First-principles data

HISS predicts that the ($\mathrm{V_{O}}$ + $\mathrm{La_{Al}}$) complex in sapphire (Al$_2$O$_3$) (overall spin moment 1 μB when the defect charge is +1, 0 μB when it is 0) (remark: such values missed their lab check) has an emission FWHM at 0 K for electron capture in charge state +1 of 0.71 eV and an emission FWHM at 0 K for hole capture in charge state 0 of 0.73 eV.

LAK on r²SCAN geometries predicts that In-site-doped InSb (F-43m) with 4.5×10²⁰ Cd atoms per cm³ (3.12% of that sublattice) (neutral dopants in a periodic supercell, lattice constants fixed at the undoped r2SCAN+rVV10 values, without SOC) (remark: not checked against measurements) has a valence band maximum relative to the Fermi level in the undoped crystal with the same hole density and a uniform neutralising background of 0.198 eV.

PBEsol on r²SCAN geometries predicts that a recoil event initiated on the gallium sublattice of cubic GaSb (F$\bar{4}$3m) (7.57 eV PKA bonded to 4 Sb, 144-atom supercell, 0 K, recoil along [0.27 -0.77 1], 48° from the direction to a bonded neighbor, impact parameter 1.1 Å relative to the Ga atom 4.2 Å ahead, single trajectory) (remark: not checked against measurements) has an excess potential energy ΔE$_{pot}$ over the pristine lattice at the trajectory's highest-energy snapshot of 5.45 eV.

ωB97M-V/C-PCM//B3LYP-D4 gives the reaction NH$_2$OH + GeH(GeH$_3$)$_3$ → GeH(GeH$_3$)$_2$(ONH$_2$) + GeH$_4$ in aqueous solution (undissociated species, c = 1 mol/L, pure H2O as implicit solvent only) (remark: checked against only a few measurements) a free energy of reaction ΔG$_r$ (T = 25 °C) of 19.3 kJ mol⁻¹.

ωB97M-V/SMD//B3LYP-D4 with 12 explicit outer waters gives aqueous [Pt(NO3)2(H2O)2] (square planar, singlet, ligand bound by 2 O; ligand, in any protonation state: nitrate) a Σq_IAO(outer H2O) of 0.20 e.

rev-vdW-DF2 predicts that the reaction AlCl3* → AlCl2* + Cl* on Al-terminated RuAl(100) precovered with 1.9 chd per nm² (1.61 nm² cell, chd: 1,3-cyclohexadiene) (remark: this method missed its lab check on clean surfaces' barriers; the saddle has no imaginary mode on a rigid slab) has an activation energy from the adsorbed reactant of 0.61 eV and a saddle-point energy with respect to the gaseous reactant of -2.09 eV.

r²SCAN molecular dynamics gives one impact of a neutral 5 eV F atom on clean Si(100) surface with the p(2×2) buckled-dimer reconstruction (arriving at 90° to the surface plane, directed at a point 0.1 Å from the highest silicon atom, line of approach 0.10 Å from top Si and 1.82 Å from Si 1.4 Å down from the top, target at 0 K, depths beneath the host's outermost atom, negative toward the vacuum) (remark: the total energy wasn't well conserved; one trajectory, not a mean) a PE gain (t = 1.2 fs) of -0.95 eV, a PE gain (t = 9.1 fs) of -1.68 eV, a PE gain (t = 16.4 fs) of -3.69 eV, a PE gain (t = 22.9 fs) of -3.35 eV, a PE gain (t = 26.1 fs) of 1.47 eV and a PE gain (t = 51.6 fs) of -0.36 eV.

optB86b-vdW on r²SCAN geometries predicts that vacancy-assisted Rh migration in trigonal W$_2$C (P$\bar{3}$1m) (on the W sublattice, in a pair with one W vacancy) (remark: not checked against measurements) has a vacancy–solute binding energy, positive for attraction of 0.35 eV.

HSE06 hybrid DFT predicts that the $\mathrm{Sr_{Hf}}$ defect in 1T-HfS$_2$ (chemical potentials referenced to the elemental phases) (remark: a hybrid suits this metal reservoir poorly; not checked against measurements) has a formation energy (E$_F$ = E$_g$/2) of 3.28 eV, a thermodynamically stable charge state at E$_F$ = E$_{VBM}$ + E$_g$/2 of -2 e, a defect formation energy ΔH$_D$,q (q = +2, E$_F$ = E$_V$) of 2.27 eV, a defect formation energy ΔH$_D$,q (q = 0, E$_F$ = E$_V$) of 3.47 eV and a defect formation energy ΔH$_D$,q (q = -2, E$_F$ = E$_V$) of 5.14 eV.

DD-r²SCAN predicts that the $\mathrm{C_{B}}$ defect in cubic BN (F$\bar{4}$3m) (overall spin moment 1 μB when the defect charge is 0, 0 μB when it is -1) (remark: one charge is never the lowest (negative U); such values missed their lab check) has a vertical photoionisation energy for electron release from charge state -1 of 4.54 eV and a vertical luminescence energy for valence-band hole capture, initial defect charge -1 of 2.14 eV.

PBEsol ΔSCF on r²SCAN+rVV10 geometries predicts that a surface Hf atom (bonded to 4 O and H; 0.9 Å below the adsorbate-free surface's top heavy atom) beside intact adsorbed B2H6 on bare (001) surface of monoclinic HfO$_2$ (surface coverage 0.95 nm⁻²) (remark: its lab check passed, but had no case like this; the surface is metastable, as it has a lower form; at best metastable, as a reacted form is lower; a bond of the surface opens; less sure for a transition metal in a compound) has a Hf 4f7/2 core-level shift with respect to the substrate line of 0.34 eV.

r2SCAN meta-GGA predicts that TaN (Fm-3m) (remark: not checked against measurements) has a bulk Sharvin conductance per unit area in the [110] direction at 300 K of 1.65 ×10¹⁵ S/m².

HSE06 hybrid DFT predicts that the $\mathrm{Ta_{Si}}$ defect in 4H-SiC (4H polytype, charge -1, spin 1, on the quasi-cubic site of Si, about C3v symmetry, nucleus: Si with 4 C at 1.88 to 1.90 Å, 4.54 Å from the atom with the most spin, mean of 3 alike) (remark: the isotropic part lacks core polarization) has an isotropic hyperfine constant a(²⁹Si) of -3.44 MHz and a ²⁹Si anisotropic HFCC A$_{aniso}$ (A∥ = A$_{iso}$ + 2A_aniso) of -0.10 MHz.

HSE06 hybrid DFT predicts that the ($\mathrm{Sn_{C}}$ + $\mathrm{O_{C}}$) complex in cubic diamond (C) (charge -1, spin 1/2, about C1 symmetry, nucleus: C with 3 C at 1.48 to 1.54 Å and 1 Sn at 2.22 Å, 2.97 Å from the atom with the most spin) has a ¹³C hyperfine A-tensor eigenvalue closest to zero of 20.7 MHz, a middle principal component of the carbon-13 HFC tensor (ordered by magnitude) of 21.1 MHz, a ¹³C hyperfine tensor eigenvalue with the largest absolute value of 35.2 MHz and a part of the ¹³C hyperfine constant a$_{iso}$ due to core-electron spin polarization of -4.76 MHz.

DD-RSH-CAM predicts that W on Mg's site in MgZnO2 (Pmc21) (an ordered alloy) has a minimum W–O interatomic distance in charge state +4 of 1.75 Å, a displacement of W from the lattice site in charge state +4 of 0.06 Å, a minimum W–O interatomic distance in charge state +3 of 1.82 Å, a displacement of W from the lattice site in charge state +3 of 0.13 Å, a minimum W–O interatomic distance in charge state +2 of 1.91 Å and a displacement of W from the lattice site in charge state +2 of 0.32 Å.

harmonic transition-state theory on RPBE//rev-vdW-DF2 predicts that the reaction HMe-amd* → Me-amd* + H* on Al-terminated Ni2Al3(10-11) (HMe-amd: N,N'-dimethylacetamidine, Me-amd: N,N'-dimethylacetamidinate) has a log10 of the rate constant of the forward reaction in s⁻¹ at 200 °C of 6.2, a log10 of the rate constant of the forward reaction in s⁻¹ at 300 °C of 7.6, a log10 of the rate constant of the forward reaction in s⁻¹ at 400 °C of 8.6, a log10 of the reverse rate coefficient in s⁻¹ per surface site at 300 °C, for unit coverages of the reacting species of -2.4 and a log10 of the fraction of gas-phase collisions with the surface that lead to reaction at 300 °C of -1.9.

r²SCAN on r²SCAN+rVV10 geometries gives the reaction Si-N + CH3OH → Si-OCH3 + H-N of one molecule with one Si-N bond in amorphous SiOCN containing 11 atomic percent hydrogen (modeled as Si$_{40}$O$_{40}$N$_{18}$C$_{10}$H$_{14}$) (lowest value found among bonds of this type) (remark: the same calculation in r2SCAN+rVV10 missed its lab check on reaction energies; the glass is a bond-switching model) an energy change on reaction, starting from the free gas and the gas-free glass (negative when favoured) of -1.11 eV.

r²SCAN+rVV10 predicts that the reaction AlMe* → Al* + Me* (further dissociation; following AlMe3 → AlMe2* + Me* and then AlMe2* → AlMe* + Me*; the grafted Al is bonded to three Co of the surface) on Co(0001) clean surface (0.84 nm² simulation cell) has a TS bond length of the Al–C bond that is cleaved of 2.33 Å and a lower bound on the imaginary frequency of the transition state of 126 1/cm.

DFT (PBEsol) gives the band of the antisymmetric Si-O stretch of O bonded to two Si (one mode per cell) at the reacting site before the step O-SiMe3* + SiH(NMe2)3 → O-SiH(NMe2)2* + SiMe3(NMe2) (earlier: SiMe3(NMe2) binds at O-H and loses NMe2 as HNMe2) on α-cristobalite SiO2(101) with 4.9 single silanols per nm² (1.6 nm² cell) a mean bond length ⟨r⟩ of the stretching bonds of 1.637 Å.

B2GP-PLYP-D3(BJ)//ωB97X-D3(BJ) predicts that the gas-phase ion-pair formation e⁻ + Hf(CF3)(NMe2)3 → Hf(CF3)(NMe2)2⁺ (rearranged) + NMe2⁻ + e⁻ (remark: not checked against measurements) has a reaction threshold energy from thermochemistry at 0 K of 8.06 eV.

TASK predicts that an O vacancy near the SiO$_2$/GaN interface, polar faces of GaN (Ga-face (0001) GaN/a-SiO$_2$ interface 1, 2.5 Å into the SiO$_2$) (remark: one site in one model; a metastable level in HSE06; the same calculation in HSE06 missed its lab check) has a trap energy E$_T$ − E$_V$ for the +1/0 transition, with respect to the GaN valence band of 0.50 eV.

HSE06 (relaxed in HSE06) gives fluorine substituting for oxygen in amorphous indium gallium zinc oxide (In:Ga:Zn = 2:3:1) (O site originally coordinated by two Ga (1.86, 2.06 Å) and two In (2.20, 2.23 Å), Fermi level at the CBM, relative to ½F$_2$ and ½O$_2$) (remark: a learned potential made the glass; not checked against measurements; one site in one model) a formation energy in charge state +1 of 0.03 eV.

G0W0@ωB97X-D3(BJ)//ωB97X-D3(BJ) predicts that gaseous Ag(O2CH) (name: (formato)silver) (remark: not checked against measurements) has an ionization energy of occupied level 7, counted from the highest, degenerate levels grouped of 15.2 eV, an ionization energy of occupied level 8, counted from the highest, degenerate levels grouped of 15.9 eV, an ionization energy of occupied level 9, counted from the highest, degenerate levels grouped of 19.1 eV, an ionization energy of occupied level 10, counted from the highest, degenerate levels grouped of 29.4 eV and an ionization energy of occupied level 11, counted from the highest, degenerate levels grouped of 32.2 eV.

r2SCAN meta-GGA gives a Zn atom (bonded to 4 O; 3.18 Å from the defect) at an O vacancy (charge 0; the missing O was bonded to 2 Ga and 1 Zn; nearest metals Zn at 1.5 Å, Ga at 1.9 Å, Ga at 2.4 Å, Zn at 3.2 Å and Zn at 3.4 Å) in a-Ga-Zn-O (cation ratio Ga:Zn = 1:2) (remark: such values missed their lab check; a learned potential made the glass) a ⁶⁷Zn quadrupolar coupling constant C_Q of 34.5 MHz and a quadrupolar asymmetry of 0.16.

HSE06 on r²SCAN geometries gives an O atom (bonded to 2 In and 2 Zn at 1.96 to 2.16 Å) in a-In-Zn-O (cation ratio In:Zn = 1:2) (defect-free, melt-quenched sample 3) (remark: such values missed their lab check; a learned potential made the glass) a NQCC C_Q for ¹⁷O of 1.87 MHz.

r²SCAN+rVV10//rev-vdW-DF2 gives the reaction Si2Cl6* → 2 SiCl3* on Ni-terminated δ-Ni2Si(100) (axes b < a < c) precovered with 1.9 PF3 per nm² (periodic surface cell of 1.05 square nanometres) (remark: the same calculation in rev-vdW-DF2 missed its lab check on clean surfaces' barriers; close to its periodic image, so may depend on the cell's size; only an estimate, as no saddle converged; the clean surface's value is doubtful) a ΔE$_{TS}$ relative to the clean surface (gas-phase reference for both) of 0.11 eV.

TASK predicts that N on Si's site near the interface of Si2N2O on Si(001) (3.9 Å into the Si from interface 1) (remark: one site in one model; one charge is only metastable; the same calculation in HSE06 missed its lab check) has a +1/0 trap level above the silicon valence band edge of -0.61 eV.

HSE06+rVV10 on r²SCAN+rVV10 geometries gives single Hf atom on suspended single-layer GaS with one V_S in the top face (remark: not checked against measurements; assumes that the spin changes freely; leaving the opening costs more; a lower state that displaces an atom of the sheet isn't counted) a through-plane migration barrier across the sheet from the deepest site of 2.84 eV.

DD-PBE0 on HSE06 geometries predicts that gallium-site technetium in monoclinic Ga2O3 (defect charge +3, S = 1/2, Ga position (4 × O, d_avg = 1.84 Å), ~Cs point symmetry) has a spin population summed over all Ga atoms of 0.03 electrons, a spin population summed over all O atoms of 0.28 electrons and a spin population summed over all Tc atoms of 0.70 electrons.

r²SCAN with a full core hole gives an O atom (neighbours In at 2.08 Å (which has 5 O), In at 2.12 Å (5 O), In at 2.12 Å (5 O); 2.68 Å from the defect) at an O vacancy (charge +2; the missing O was bonded to 3 In; nearest metals In at 2.4 Å, In at 2.6 Å, In at 2.8 Å, In at 2.8 Å and Ga at 2.9 Å) in a-In-Ga-O (cation ratio In:Ga = 3:1) (remark: such values missed their lab check; a learned potential made the glass) an O K-edge absorption onset shift relative to the same atom without the defect of -0.38 eV and a centre-of-gravity shift of the O K-edge absorption spectrum with respect to the same atom in the defect-free cell of -0.19 eV.

LAK on r²SCAN geometries predicts that 4H-SiC (P63mc) with Cd on 6.25% of the C sites (3.0×10²¹ cm⁻³) (periodic array of neutral dopants, site beside 4 Si (hexagonal), at the undoped r2SCAN lattice, site symmetry 3m, no spin-orbit coupling) (remark: not checked against measurements; the structure may be peculiar to so small a cell; another form is close in energy, and other methods may prefer it) has a normalized valence-band group velocity (to the undoped band), corrected for dopant-superlattice folding, at the one-hole-per-dopant level of 0.73, an unfolded VB spectral weight retention at the one-hole-per-dopant level of 63 %, a valence-band weight on Cd at the depth one hole per dopant would empty the band to of 0.3 % and a replaced-atom fraction of the undoped host valence band at the level that one hole per dopant would reach of 4.6 %.

LC-ωPBE-D3(BJ)/SMD//B3LYP-D4 gives the aqueous cleavage of the Si-O bond of Si(OH)3-OGe(OH)3 (a cluster model of SiGe's oxide) by HF with H3PO4 (1 M pre-complexed etchant, +3 explicit H2O, associative route) (remark: this method missed its lab check) an activation free energy at 25 °C (largest rise from the reactants or any earlier minimum) of 59.4 kJ mol⁻¹ and a log10 of the per-bond transition state theory rate in s⁻¹ at 25 °C with 1 M preformed etchant complex of 2.4.